Calculations on the scandium iridium vanadium oxide Sc3IrV4O16 [P2] with r²SCAN+U yield a calculated band gap of 0.69 eV.

Calculations on the potassium copper niobium sulfide KCu2NbS4 [Ama2] with DFT-HSE06 yield a calculated band gap of 2.81 eV.

With DFT-r2SCAN, we obtain for HfTa3SiB3O16 [P-4m2] a calculated band gap of 3.69 eV.

Calculations on Lu6Y6Ni2CuGa3Ge6 [Pm] with DFT-r2SCAN yield a calculated band gap of 0.00 eV.

Calculations on Ba3Y2O5Cl2 [I4/mmm] with DFT-r2SCAN yield a calculated band gap of 4.20 eV.

Calculations on NiSbAsO4 [Pbam] with r²SCAN+U yield a calculated band gap of 2.93 eV.

Calculations on the platinum aluminum silicide Pt3AlSi5 [Imm2] with DFT-r2SCAN yield a calculated band gap of 0.00 eV.

With DFT-HSE06, we obtain for Be4Se3S [P63mc] a calculated band gap of 4.17 eV.